PBEsol ΔSCF on HSE06 geometries predicts that an O atom (bonded to 2 Si at 1.62 to 1.68 Å with an angle of 124°; 2.6 Å from the defect's centre; 1.5 Å into the amorphous SiO2 from the interface) at an O vacancy (charge 0; 1.8 Å into the amorphous SiO2 from the interface) in a stack of SiO2 on (001)-oriented Si0.75Ge0.25 strained to match the silicon lattice (remark: atoms' shifts narrowly missed their lab check; one small model of the interface; the alloy is an ordered stand-in) has a core-level O 1s binding-energy shift (relative to the same atom without the defect) of -0.31 eV, an initial-state part of the O 1s shift (relative to the same atom without the defect) of -0.08 eV and a final-state (screening) part of the O 1s shift (relative to the same atom without the defect) of -0.23 eV.
r2SCAN+rVV10 predicts that Hf0.5Zr0.5O2 in the antipolar Pbca structure, dual-substituted on the cation sublattice with 3.12% Mg and 3.12% W (stress-free, one quasi-random Hf15Zr15MgWO64 cell) (remark: not checked against measurements) has an energy relative to the polar Pca21 phase of -16.1 meV per formula unit.
r2SCAN+rVV10//rev-vdW-DF2 predicts that Mo(C6H6)2 on the (321) surface of molybdenum (remark: the same calculation in rev-vdW-DF2 missed its lab check on binding energies; an adsorbate's ring lies on the surface, and has nearly left its metal) has a harmonic free energy of adsorption at 10 Pa (200 °C) of -4.72 eV, a harmonic free energy of adsorption at 10 Pa (300 °C) of -4.45 eV and a harmonic free energy of adsorption at 10 Pa (400 °C) of -4.19 eV.
r2SCAN predicts that the point defect Rh_Hf in hafnium carbide HfC [Fm-3m] (remark: not checked against measurements) has a solution energy (against bulk Rh and bulk Hf) of 4.58 eV.
HSE06 predicts that interstitial H near the polar-face SiO2/4H-SiC interfaces, model 3 (2.3 Å into the 4H-SiC from interface 2, the C face, (000-1), of 4H-SiC against SiO2, bonded to 1 C at charge +1, bonded to 3 Si at charge -1) (remark: one site in one model; a metastable level; this method missed its lab check; includes rebonding) has a vertical level above valence band of 4H-SiC (charge 0 to +1) of 1.54 eV, a relaxation energy after the vertical transition (charge 0 to +1) of 1.20 eV and a mass-weighted displacement ΔQ between the charge states (+1/0) of 5.8 amu^½ Å.
r2SCAN on r2SCAN+rVV10 geometries predicts that a C atom (bonded to O and Ru, and to 3 Co of the surface; one of 2 alike) of intact adsorbed tricarbonyl(1,3-cyclohexadiene)ruthenium on adsorbate-free Co (0001) facet (coverage 1.19 per nm²) has a Bader charge of C (ground state) of 0.44 e, a Bader charge of C (with the core hole, counting its charge) of -0.24 e, a local spin moment of C (ground state) of -0.07 μB, a local spin moment of C (with the core hole) of -0.12 μB, an adsorbate's gain of Bader electrons with the core hole (which overstates the charge transfer) of 1.09 and a range of the initial-state C 1s shifts over the like atoms (highest less lowest) of 0.10 eV.
r2SCAN molecular dynamics predicts that the recoil ejection of O from the surface of aluminum (100) (clean starting surface, added oxygen coverage 0.8 nm⁻²) (kick along the outward normal to the O atom, which has 3 O-Al bonds to the surface and is outermost, 1.27 nm² cell at 0 K, one trajectory after a recoil of 9.129 eV) has a magnetic moment within the O's atomic spheres (at 5.24 fs) of 0.00 μB, a magnetic moment within the O's atomic spheres (at 11.12 fs) of 0.00 μB, a magnetic moment within the O's atomic spheres (at 17.1 fs) of 0.68 μB, a magnetic moment within the O's atomic spheres (at 26.12 fs) of 1.05 μB, a magnetic moment within the O's atomic spheres (at 36.97 fs) of 1.18 μB and a magnetic moment within the O's atomic spheres (at 47.34 fs) of 1.25 μB.
PBEsol on HSE06 geometries predicts that the point defect Lu_Hf in o-HfO2 [Pca21] (charge 0, spin 1/2, about C1 symmetry, nucleus: Hf with 7 O at 2.03 to 2.24 Å, 2.24 Å from the atom with the most spin) (remark: a lower, rearranged state exists; the defect's images may have set the spin's place; the electron may be partly the host's own; the isotropic part lacks core polarization) has an isotropic ¹⁷⁷Hf hyperfine coupling a of -6.58 MHz and an axial ¹⁷⁷Hf hyperfine coupling b (A∥ = a + 2b) of 0.48 MHz.
optB86b-vdW on r2SCAN geometries predicts that the point defect Fe_N in niobium nitride Nb4N3 [I4/mmm] (the lowest of the inequivalent sites) (remark: not checked against measurements) has a solution energy (against bulk Fe and N2) of 5.49 eV.
PBEsol on r2SCAN+rVV10 geometries gives a zero-bias MIM junction of FE HfO2(001) (Pca2_1) with Mo(110) on both sides (8 cation planes thick, bcc Mo strained to fit the film, abrupt single-domain model, polarization counted from cubic fluorite, with 1/2 H added for each outermost cation at its top interface, polarized away from the top interface) (remark: the same calculation in HSE06 missed its lab check) an electron barrier (interface that the polarization points away from) of 1.54 eV, an electron barrier (interface that the polarization points toward) of 2.08 eV, a hole barrier (interface that the polarization points away from) of 2.86 eV and a hole barrier (interface that the polarization points toward) of 2.33 eV.
r2SCAN with HSE06 band edges predicts that the point defect P_i in cubic La2O3 (remark: a lower state may be missing; r2SCAN misplaces the host's 4f levels; the host's gap may be too narrow) has a transition level above valence band (+3/+1) of 3.11 eV, a transition level below conduction band (+3/+1) of 1.82 eV, a transition level above valence band (+1/-1) of 3.23 eV, a transition level below conduction band (+1/-1) of 1.69 eV, a transition level above valence band (-1/-3) of 3.53 eV and a transition level below conduction band (-1/-3) of 1.40 eV.
r2SCAN+rVV10 gives a 2-atom Bi cluster on hydroxylated α-Al2O3(0001), with 15.3 bridging OH per nm² (lowest form found, unreacted with the surface) (remark: this method missed its lab check; the flat form isn't level) a binding energy per atom against isolated adatoms (positive if bound) of 1.14 eV, an energy to detach one atom as an isolated adatom of 2.28 eV and a binding energy per atom against free atoms (positive if bound) of 1.43 eV.